HSE06-D3(BJ)//r²SCAN+rVV10 predicts that the reaction C2H5O* + H2 → EtOH + H* at a full inhibitor layer of ethanol (bound by EtOH + OH* → C2H5O* + H2O; 3.4 per nm²) on a-SiO2 with a surface OH coverage of 4.1 per nm² (1.45 nm² surface unit cell) (remark: r2SCAN+rVV10 missed its lab check on layers' densities and losses; one patch of a glass that a learned potential made; the slab has a lower form) has a reaction energy (from the separated reactants to the adsorbed products) of 0.75 eV, a reaction energy (from the separated reactants to the separated products) of 1.21 eV and a desorption energy of the gaseous product of 0.46 eV. HSE06-D3(BJ)//r²SCAN+rVV10 predicts that the reaction O-H* + Hf(NO3)4 → O-Hf(NO3)3* + HNO3 on model native oxide of Cu: Cu2O(100), bridging OH coverage 5.6 per nm² (1.43 nm² surface unit cell) (remark: not checked against measurements) has a reaction energy (from the separated reactants to the adsorbed products) of -1.17 eV, a reaction energy (from the separated reactants to the separated products) of -0.81 eV and a desorption energy of the gaseous product of 0.36 eV. optB88-vdW//rev-vdW-DF2 predicts that the reaction CH3CH(CH3)NCCHNC(CH3)CH3* → CH3CH(CH3)NCCHN* + CH3CCH3* on Co/Si-terminated CoSi(100) (remark: not checked against measurements) has a reaction energy (each species adsorbed separately) of 0.18 eV. rev-vdW-DF2 predicts that the reaction Ni(Me-amd)* → Ni(CH3NC(CH3)NCH2)* + H* on Ni-terminated δ-Ni2Si(100) (axes b < a < c) (Me-amd: N,N'-dimethylacetamidinate) (remark: this method puts whole depositions too far uphill) has a reaction energy (each species adsorbed separately) of 0.29 eV. r²SCAN+rVV10//rev-vdW-DF2 predicts that the reaction Ir(chd)* + O* → Ir(cyclo[CH2CHCHCHCHCH])* + OH* on Ir(211) (chd: 1,3-cyclohexadiene) (remark: this method puts whole depositions too far uphill) has a reaction energy (each species adsorbed separately) of -0.38 eV. optB88-vdW//rev-vdW-DF2 gives the reaction H2* → 2 H* on Rh(111) precovered with 7.9 H per nm² (1.01 nm² cell) (remark: not checked against measurements) a reaction energy (each species adsorbed separately) of -0.48 eV. r²SCAN+rVV10//rev-vdW-DF2 gives MeC(NMe)2* + NH3* → MeC(NMe)(NHMe)* + NH2* on Cu(111) (HMe-amd: N,N'-dimethylacetamidine, Me-amd: N,N'-dimethylacetamidinate) (remark: not checked against measurements) a reaction energy (each species adsorbed separately) of 0.55 eV. optB88-vdW//r²SCAN+rVV10 predicts that the reaction OctPO3H2 → C8H18O3P* + H* (by O-H scission; OctPO3H2 = octylphosphonic acid) on bare molybdenum(110) (1.54 nm² surface unit cell) (remark: not checked against measurements) has a reaction energy (from the separated reactants to the adsorbed products, with the surface annealed) of -3.92 eV. rev-vdW-DF2 gives the reaction CH3C(CH2)CHC(CH2)CH2* + O* → CH3C(CH)CHC(CH2)CH2* + OH* on Ru(10-15) (remark: not checked against measurements) a reaction energy (each species adsorbed separately) of 0.48 eV. r²SCAN+rVV10 predicts that the reaction O-H* + Hf(NMe2)4 → O-Hf(NMe2)3* + HNMe2 (Hf(NMe2)4 = tetrakis(dimethylamido)hafnium) at a full inhibitor layer of ethanol (bound by EtOH + OH* → C2H5O* + H2O; 4.7 per nm²), less one molecule per cell, on a-Ta2O5 with a surface OH coverage of 4.7 per nm² (1.27 nm² surface unit cell) (remark: not checked against measurements; one patch of a glass that a learned potential made; the slab has a lower form) has a reaction energy (from the separated reactants to the adsorbed products) of -2.18 eV and a reaction energy (from the separated reactants to the separated products) of -1.93 eV. HSE06-D3(BJ)//r²SCAN+rVV10 predicts that the etch step (*Si)2(*SiF)Si• + PF5(g) → (*Si)2(*SiF)SiF + PF4(g) (the dangling bond taking F from PF5) on Si(100)-(2×1), with one F on each dimer atom (1.18 nm² cell) (remark: not checked against measurements) has a reaction energy (from the separated reactants to the separated products) of -0.05 eV. rev-vdW-DF2//r²SCAN+rVV10 predicts that the reaction Si2H6 → SiH2(SiH3)* + H* on adsorbate-free Si0.5Ge0.5(100) with p(2×2) dimer buckling (1.22 nm² surface unit cell) (remark: not checked against measurements; one random arrangement of the alloy) has a reaction energy (from the separated reactants to the adsorbed products) of -1.55 eV. rev-vdW-DF2 predicts that the elementary step CH3CH2CH2* + * → CH3CHCH2* + H* on NbSi2(10-12) with Si termination (remark: not checked against measurements) has a reaction energy (each species adsorbed separately) of 0.23 eV. rev-vdW-DF2 predicts that PH_ads → H_ads + P_ads on RhAl(110), Al/Rh-terminated (remark: not checked against measurements) has a reaction energy (each species adsorbed separately) of -0.19 eV. optB88-vdW//rev-vdW-DF2 gives the reaction AlH2(Me-amd)* → AlH2* + Me-amd* on Al/Sc-terminated Al3Sc(111) (Me-amd: N,N'-dimethylacetamidinate) (remark: this method puts whole depositions too far uphill) a reaction energy (each species adsorbed separately) of -0.43 eV. optB88-vdW//rev-vdW-DF2 gives the reaction Zr(CH3NCH2)(N(CH3)2)* → Zr(N(CH3)2)* + CH3NCH2* on Si-terminated ZrSi2(021) (axes c < a < b) (remark: this method puts whole depositions too far uphill) a reaction energy (each species adsorbed separately) of 0.10 eV.